Calculated properties

compound; space group; system; method; remark; result
SiHCl3* dissociation to SiCl3* and H* on the Ni/Si-terminated NiSi(111) surface at a preadsorbed Cl coverage of 6.9 nm⁻²; -; surface cell area 1.16 nm²; RPBE//rev-vdW-DF2; "the barrier may be too high, as the path starts above the reactants' lowest state; the layer rearranges into a higher form than its reference, and a lower one may exist; the reactant is unbound in this method, so this means little"; activation barrier from the adsorbed reactant 1.97 eV
GaAs(110) (clean surface); -; "C atom (bonded to 3 F and C; C-F 1.34 to 1.35 Å, C-C 1.53 Å) of intact adsorbed hexafluoroacetylacetone (enol), surface concentration Γ = 0.74 nm⁻²"; HSE06 ΔSCF on r2SCAN+rVV10 geometries; not checked against measurements; core-level C 1s binding-energy shift (relative to C bonded to 3 F and C in gaseous Hhfac, 1.32, 1.34, 1.35 and 1.54 Å from its heavy neighbours) -2.24 eV
amorphous InZnO_x (In/Zn = 1/2); -; O atom (neighbours In at 2.06 Å (which has 5 O), In at 2.08 Å (4 O), In at 2.09 Å (5 O)), defect-free, melt-quenched sample 2, broadened by 1 eV, energy scale aligned to the experimental peak of ZnO; r2SCAN with a full core hole; "not checked against measurements; a learned potential made the glass"; "peak cross-section of the O K-edge absorption (1st of 2 peaks) 1.03 Mb; peak cross-section of the O K-edge absorption (2nd of 2 peaks) 0.83 Mb"
amorphous InGaZnO4; -; "Zn atom (with a share of the trapped electrons; neighbours O at 1.95 and 1.97 Å; H at 1.61 Å; nearest metal In at 2.63 Å; 1.61 Å from the defect) at an O vacancy holding one H (charge -1; as H on metal; the missing O was bonded to 2 In and 2 Zn; nearest metals Zn at 1.8 Å, Zn at 2.0 Å, In at 2.1 Å, In at 2.6 Å and Zn at 3.8 Å)"; HSE06 on r2SCAN geometries; "such values missed their lab check; a learned potential made the glass; it may ionize in a larger cell; metals trap two of the electrons, and in HSE06 such forms are almost never as stable as charge +1"; "quadrupole coupling C_Q of ⁶⁷Zn 29.3 MHz; field-gradient asymmetry η 0.35"
an O dangling bond (backed by one Hf) with added H near the interface of amorphous HfO2 on monolayer MoS2; -; 2.0 Å into the amorphous HfO2 from interface 1; HSE06+D3(BJ); "one site in one model; a lower structure may be missing; not checked against measurements"; passivation reaction energy (negative if exothermic) exchanging atoms with H2 molecules (Fermi level at mid-gap of monolayer MoS2) -2.84 eV
complex of GaH3 with AlH2F formed when GaH2F and AlH3 exchange ligands in the gas phase; -; spin multiplicity 1; r2SCAN-D4//ωB97X-D3(BJ); not checked against measurements; enthalpy at 298 K relative to the separated reactants -214.9 kJ/mol
amorphous Al2O3 with 7.2 F per nm²; -; "F atom (bonded to 2 Al of the surface; F-surface Al 1.75 to 1.78 Å) of reacted F2 (split into 2 × F (on Al)), coverage 0.90 per nm²"; PBEsol ΔSCF on r2SCAN+rVV10 geometries; "its lab check passed, but had no case like this; one small patch, and a learned potential made the glass; the surface is metastable, as it has a lower form; other products may be lower"; core-level F 1s binding energy (from the vacuum level of the adsorbate-free surface, calibrated to one measured line) 694.86 eV
amorphous SiO2 with 4.1 OH per nm²; -; "band of the Si-O stretch of OH bonded to Si (mixed with the motion of the slab's own bonds; the lower in wavenumber of 2 such; 4 modes per cell) at the reacting site before the step O-H* + SiMe3(NEt2) → O-SiMe2(NEt2)* + CH4, 1.5 nm² cell"; DFT-PBEsol; "not checked against measurements; one small patch, and a learned potential made the glass; rough, from few k-points"; infrared intensity (per cell, summed over both in-plane directions) 580 km/mol
fluorine-passivated β-Ga2O3(010) with 11.6 fluorine atoms per nm²; -; reaction Ga(NH2)* + 2 F* → Ga vacancy + GaF2(NH2)(g) at a top Ga atom (originally bonded to 3 F and 2 O), 1.37 nm² surface cell; ωB97M-V//r2SCAN+rVV10; "not checked against measurements; the surface is metastable, as it has a lower form"; desorption energy of the etch product 5.61 eV
layered hexagonal (held flat) Al0.75Sc0.25N with Zn on 4.17% of the cation sites and Hf on 4.17% of the cation sites; -; stress-free, one quasi-random Al32Sc12Hf2Zn2N48 cell; HSE06 on r2SCAN+rVV10 geometries; not checked against measurements; "highest filled level relative to the wurtzite phase's (aligned at the anions) 0.88 eV; lowest empty level relative to the wurtzite phase's (aligned at the anions) -0.24 eV"
gas-phase reaction Cu(OMe) → Cu + OMe; -; -; a collision-limit estimate on CCSD(T)//PBE0-D3(BJ); "not checked against measurements; a large T1 diagnostic; the program warned about an electronic state"; "log10 of an upper bound on the high-pressure rate constant in s⁻¹ (200 °C) -12.6; log10 of an upper bound on the high-pressure rate constant in s⁻¹ (300 °C) -7.7; log10 of an upper bound on the high-pressure rate constant in s⁻¹ (400 °C) -4.2"
clean Ni(111); -; ordered monolayer of the thiol C6HF5S (R-SH → RS* + ½ H2, R = pentafluorophenyl), molecules packed at 2.75 per nm², 1 to a cell; BEEF-vdW on rev-vdW-DF2 geometries; "not checked against measurements; a lower structure may have been missed"; reaction energy per molecule (from the uncoated surface and the gas, negative if favourable) -1.24 eV
clean h-La2O3(0001) surface; -; intact adsorbed EtSH, surface concentration Γ = 0.83 nm⁻²; r2SCAN on r2SCAN+rVV10 geometries; at best metastable, as a reacted form is lower; shift of the vacuum level by the adsorbate (relative to the adsorbate-free surface) -0.21 eV
OH/H-terminated Ge(100)-(2×1) (one of each per dimer, all OH on the same side of the dimer row); -; band of the O-H stretch of weakly hydrogen-bonded OH bonded to Ge and Hf (one mode per cell) at the reacting site after the step O-H* + HfCl4 → O-HfCl3* + HCl, cell area 1.3 nm²; DFT-PBEsol; the product may have lower forms; mean length of the stretching bonds 0.987 Å
gas-phase ion-pair formation e⁻ + ScCp2H → ScCp2⁺ + H⁻ + e⁻; -; -; ωB97M-V//ωB97X-D3(BJ); not checked against measurements; thermochemical threshold energy at 0 K 7.28 eV
V_O+NH defect near the interface of a-Al2O3 on β-Ga2O3(-201); -; a-Al2O3 side of interface 1, d = 1.1 Å; DFT-HSE06; "one site in one model; a metastable level; the passivant doesn't stay bonded at the defect; this method missed its lab check"; transition level above valence band of β-Ga2O3 (+1/0) 1.45 eV
antimony(III) telluride; -; antimony recoil atom, tetradymite, 140-atom cell, T = 0 K, lattice relaxed with r2SCAN+rVV10, knock-on atom with 6 Te neighbours, direction about 3° from pointing straight at one of them, 3° from pointing straight at a bonded neighbour, 54° to the c axis, 0.1 Å miss distance from the Te atom 3.0 Å ahead, one MD trajectory, recoil energy 14.3 eV; r2SCAN molecular dynamics; -; "potential energy over the perfect crystal's (at 862.8 fs) 6.37 eV; potential energy over the perfect crystal's (at 1290.3 fs) 5.12 eV"
single-atom Mg on monolayer h-BN; -; -; transition-state theory on PBEsol; "the same calculation in r2SCAN+rVV10 missed its lab check on barriers; a barrier under about 0.01 eV isn't resolved; the prefactor is assumed, and may be tenfold off; only a scale, as the barrier is under 3 kT"; "rate per path of hopping in the easiest direction (25 °C) 6.2e+12 s⁻¹; rate per path of hopping in the easiest direction (100 °C) 7.8e+12 s⁻¹; rate per path of hopping in the easiest direction (250 °C) 1.1e+13 s⁻¹; rate per path of hopping in the easiest direction (400 °C) 1.4e+13 s⁻¹"
Ni interstitial in a-Si2N2O; -; q = 0, average of the lowest-energy sites of the cells; PBEsol on r2SCAN geometries; "not checked against measurements; a learned potential made the glass"; "solution energy (against bulk Ni) 1.34 eV; solution energy (against a free Ni atom) -4.12 eV"
hafnium carbide; Fm-3m; vacancy-mediated ruthenium diffusion, substitutional on the Hf site, paired with V_Hf; DFT-r2SCAN; "this method missed its lab check; a lower path may be missing"; activation energy of diffusion at a fixed vacancy concentration 3.44 eV
the reaction CN* → C* + N* on Al/Co-terminated CoAl(110) precovered with 3.3 I per nm²; -; 0.91 nm² cell; harmonic transition-state theory on RPBE//rev-vdW-DF2; -; "log10 of the forward rate constant in s⁻¹ (200 °C) -15.2; log10 of the forward rate constant in s⁻¹ (300 °C) -10.4; log10 of the forward rate constant in s⁻¹ (400 °C) -7.0; log10 of the backward rate constant in s⁻¹ (300 °C, per site at unit coverages) -3.5"
amorphous In-Ga oxide (In:Ga = 2:1); -; "O atom (neighbours Ga at 1.84 Å (which has 4 O), Ga at 1.89 Å (4 O), In at 2.18 Å (5 O); 3.05 Å from the defect) at an O vacancy holding one H (charge -1; as H on metal; the missing O was bonded to 1 In and 2 Ga; nearest metals In at 1.5 Å, Ga at 2.1 Å, Ga at 2.1 Å, In at 3.2 Å and Ga at 3.4 Å)"; r2SCAN ΔSCF; "not checked against measurements; a learned potential made the glass; the structure isn't a minimum in HSE06; it may ionize in a larger cell; metals trap two of the electrons, and in HSE06 such forms are almost never as stable as charge +1; without the cell's charged background, about 0.2 eV higher per unit of positive charge"; core-level O 1s binding-energy shift (relative to its element's mean in the defect-free film) 0.51 eV
zincblende Al0.75Sc0.25N containing substitutional Ca (4.17 at.%, cation basis) and O (4.17 at.%, anion basis); -; zero pressure, one Al34Sc12Ca2N46O2 SQS; DFT-r2SCAN; not checked against measurements; energy relative to the wurtzite phase 115.8 meV per formula unit
NH2/NH-terminated β-Si3N4(10-10) (4.5 NH2/nm², 4.5 NH/nm²); -; "etch step (*N)Si(OH)3 + H2O(g) → *NH + Si(OH)4(g) (H2O breaking the last Si-N back bond; once the site has reacted with 2 H2O; the site also has a dative bond to *NH2), 1.32 nm² surface cell"; r2SCAN+rVV10; -; "zero-point correction to the activation barrier (from the adsorbed state) -0.08 eV; zero-point correction to the transition-state energy (relative to the separated reactants) 0.03 eV; zero-point correction to the adsorption energy before reaction 0.11 eV; zero-point correction to the reaction energy (from the separated reactants to the separated products) -0.04 eV"